formula; space group; theory; result
monoclinic CsCu2PdCl8; C2/m; HSE06; calculated minimum vertical gap between the valence and conduction bands 0.59 eV
Na2Ba2B10O17(OH)2; C2; HSE06; "calculated minimum vertical gap between the valence and conduction bands 6.62 eV; calculated E_gap with SO coupling 6.62 eV"